DFT results

Crystal; System; Functional; Mean length of its W-W bonds to the surface before the kick [Å]; d(W–H) for the bond to the surface before the kick [Å]; net Bader charge of the kicked tungsten atom prior to recoil [e]; Average net atomic charge (Bader) per H atom bonded to it before the recoil is applied [e]; Average net atomic charge (Bader) per W atom bonded to it before the recoil is applied [e]
initially bare W(110), then modified (added H: 1.2 per nm²); recoil ejection of W from the surface, kick along the outward normal to the W atom, which has 10 W-W and 1 W-H bonds to the surface and lies 1.10 Å below the highest atom, 0.85 nm² cell at 0 K; DFT (r2SCAN); 2.89; 2.04; 0.06; -0.44; 0.02